amorphous In-Al-Zn oxide (In:Al:Zn = 3:1:2) was studied in DFT-r2SCAN (remark: a learned potential made the glass; not checked against measurements), where its mean number of nearest neighbours around O equals 3.63.
amorphous InGaZnO4 (cooled at 3 K/ps) was studied in DFT-r2SCAN (remark: a learned potential made the glass), where its mean number of nearest neighbours around O equals 3.52.
In-Sn-Zn-O in the amorphous phase, cation composition In:Sn:Zn = 4:1:1 was studied in DFT-r2SCAN (remark: a learned potential made the glass; not checked against measurements), where its mean number of nearest neighbours around O equals 3.63.
Within DFT-r2SCAN, In-Si-Zn-O in the amorphous phase, cation composition In:Si:Zn = 3:1:2 (remark: a learned potential made the glass; not checked against measurements) is found to have a mean number of nearest neighbours around O of 3.46.